Relaxed structures from a DFT study of the aqueous cleavage of the Sn-O bond of Sn(OH)3-OSn(OH)3 (a cluster model of SnO2) by OH⁻; 6 further explicit waters, hydrolysis

They can include metastable forms and fragments. Learned potentials proposed many of the starting structures.

The products' complex (19 H, 14 O and 2 Sn atoms, charge -1, singlet), relaxed in B3LYP-D4 in a continuum of water:
35
pbc="F F F"
O 2.543 2.321 -1.776
Sn 1.339 2.4 -0.133
O 0.054 1.951 1.414
O 2.883 2.944 1.083
O 1.893 0.261 0.21
Sn -1.678 -1.611 0.234
O 0.244 -1.518 -0.611
O -2.442 -2.594 -1.399
O -2.089 0.289 -0.499
O -0.975 -3.268 1.26
O 0.885 -2.283 2.912
O -0.166 1.629 -1.507
O -3.448 -1.749 1.258
O 0.595 -0.438 -3.033
O -0.846 -0.408 1.911
O 0.601 4.29 -0.376
H 3.338 2.853 -1.624
H -0.664 2.602 1.454
H 2.594 2.957 2.008
H 0.683 -2.377 -0.509
H -1.761 -2.671 -2.084
H -2.765 0.229 -1.191
H -1.695 -3.708 1.737
H 0.267 -2.799 2.322
H 1.731 -2.27 2.441
H 1.218 -0.45 -0.101
H 0.182 0.983 -2.183
H 2.73 0.044 -0.231
H -4.032 -1.014 1.016
H -0.111 -0.694 -3.645
H 0.432 -0.966 -2.204
H -0.119 -0.902 2.367
H -0.488 0.519 1.681
H -0.943 1.119 -1.062
H 0.009 4.327 -1.143
